Computed values

Within BEEF-vdW on rescaled rev-vdW-DF2 geometries, atomic S on the Si/Ti-terminated TiSi(210) surface (axes b < c < a, 1.0 S atoms/nm², most stable site) (remark: the same calculation in rev-vdW-DF2 missed its lab check on pure metals) is found to have a formation energy of adsorbed S from H2S(g) with H2(g) as by-product (negative means exothermic) of -1.89 eV.
An O atom (bonded to 2 In and 2 Zn; to 2 In and 3 Zn without the defect; 2.81 Å from the defect) at an O vacancy holding two H (charge 0; as two H on metals; the missing O was bonded to 1 In and 2 Zn; nearest metals Zn at 1.9 Å, In at 2.1 Å, Zn at 2.1 Å, Zn at 2.8 Å and Zn at 3.0 Å) in non-crystalline In–Ga–Zn oxide with [In]:[Ga]:[Zn] = 5:1:6 was studied in DFT (r2SCAN) (remark: such values missed their lab check; a learned potential made the glass; includes a lasting rearrangement of the glass), where its ¹⁷O quadrupolar coupling constant C_Q equals 2.46 MHz and its EFG asymmetry parameter η equals 0.48.